Simulation summary

ordered Hf₀.₅Zr₀.₅S₂ (space group P3̄m1, #164), in the unit cell of HfTiS₄ by PBE+D3(BJ) (remark: doubtful) -> total (electronic + ionic) dielectric constant 38.8